Computed values

BaAl2HfO6 (space group P4/mmm) (at 10 GPa) was studied in revTPSS, where its m_e* equals 0.50 m_e.

Within GLLB-SC, a free-standing 2D crystal of CaH4ZnO4 (-1% in-plane biaxial strain) is found to have a m_e* of 0.59 m_e.

Within GLLB-SC, InGa3P4 (space group Cm) (+2.4% biaxial strain in the (100) plane) is found to have a m_e* of 0.15 m_e.

Within GLLB-SC, cubic sodium hexafluoroarsenate(V) (NaAsF6) (space group Fm-3m) (remark: doubtful: the pseudopotential, basis or grid may have caused an error) is found to have a m_e* of 1.21 m_e.